1. atomic ruthenium on the Ru(0001) surface precovered with phosphorus at 5.9 atoms/nm², cell cross-section 1.02 nm^2: optB88-vdW//rev-vdW-DF2 (remark: the same calculation in rev-vdW-DF2 missed its lab check on clean surfaces; the surface itself rearranges) formation energy (against Ru(s)) 0.41 eV, change in adsorption energy from the clean surface (positive if weaker) -0.85 eV
2. CH3CC adsorbed on Mo(111): rev-vdW-DF2 (remark: this method missed its lab check) formation energy (against CH4(g) and H2(g)) 1.86 eV